{"formula": "Ca3SnF2", "sg": "Cmcm", "xc": "r2SCAN", "remark": "without LO-TO splitting", "highest phonon wavenumber at q = 0 (without LO–TO splitting) [cm-1]": 407}
{"formula": "W₃Se₄S₂", "sg": "P-6m2, hexagonal", "xc": "r²SCAN+rVV10", "remark": "without LO-TO splitting", "highest phonon wavenumber at q = 0 (without LO–TO splitting) [cm-1]": 425}
{"formula": "LaYCrN₄", "sg": "P2₁/m, monoclinic", "xc": "r2SCAN", "remark": "has imaginary modes; without LO-TO splitting", "highest phonon wavenumber at q = 0 (without LO–TO splitting) [cm-1]": 908}
{"formula": "LaNiB₃O₇", "sg": "Cmme, orthorhombic", "xc": "r²SCAN+U", "remark": "without LO-TO splitting", "highest phonon wavenumber at q = 0 (without LO–TO splitting) [cm-1]": 1169}